Calculated properties

Compound, Symmetry, Case, Theory, Result, experiment
yttrium lutetium oxide YLuO3, No. 155, biaxially strained by -2% in the (11-20) plane, DFT-PBE, unit cell dimension a 5.684 angstrom; c 14.80 angstrom; ρ 7.370 g cm⁻³; mean distance to the closest neighbouring atom 2.202 angstrom; smallest first-neighbour distance of oxygen 2.193 angstrom; maximum distance from O to its first-shell neighbors 2.366 angstrom, -
Au-Ag-Sn compound Au3Ag3Sn2, No. 38, biaxially strained by -2.4% in the (001) plane, DFT-PBE, unit cell dimension a 4.967 angstrom; b-axis lattice constant 5.842 angstrom; c 10.66 angstrom; ρ 12.37 g cm⁻³; mean distance to the closest neighbouring atom 2.909 angstrom; smallest first-neighbour distance of gold 2.919 angstrom, -
titanium nickel arsenide TiNi4As2, No. 136, uniaxial strain ∥ [110]: +3%, DFT-PBEsol, unit cell dimension a 6.956 angstrom; c 3.660 angstrom; ρ 8.116 g cm⁻³; mean distance to the closest neighbouring atom 2.367 angstrom; smallest first-neighbour distance of nickel 2.288 angstrom; maximum distance from Ni to its first-shell neighbors 2.570 angstrom, -
NbMoCSi, R3m, -3.6% biaxial strain in the (11-20) plane, DFT (r2SCAN), unit cell dimension a 3.086 angstrom; c 18.58 angstrom; ρ 7.159 g cm⁻³; mean distance to the closest neighbouring atom 2.208 angstrom; smallest first-neighbour distance of carbon 2.069 angstrom; maximum distance from C to its first-shell neighbors 2.185 angstrom, -
Cs4BaBr6, R-3c, +3.6% uniaxial strain along [11-20], DFT-PBE, unit cell dimension a 14.29 angstrom; c 17.63 angstrom; ρ 3.585 g cm⁻³; mean distance to the closest neighbouring atom 3.395 angstrom; smallest first-neighbour distance of cesium 3.632 angstrom; maximum distance from Cs to its first-shell neighbors 4.229 angstrom, -
hafnium tungsten vanadium oxide Hf2WVO8, No. 65, biaxially strained by -1% in the (100) plane, DFT (r2SCAN), unit cell dimension a 6.734 angstrom; b-axis lattice constant 6.696 angstrom; c 6.218 angstrom; ρ 8.527 g cm⁻³; mean distance to the closest neighbouring atom 1.971 angstrom; smallest first-neighbour distance of hafnium 2.020 angstrom, -
potassium sodium tungsten chloride KNaWCl6, No. 216, -, DFT-PBEsol, unit cell dimension a 9.586 angstrom; ρ 3.458 g cm⁻³; mean distance to the closest neighbouring atom 2.583 angstrom, -
cubic indium phosphide, No. 216, -, DFT-PBE, unit cell dimension a 5.954 angstrom; ρ 4.587 g cm⁻³; mean distance to the closest neighbouring atom 2.578 angstrom, "a = 5.869 Å (cubic), density 4.83 g/cm³ (sphalerite)"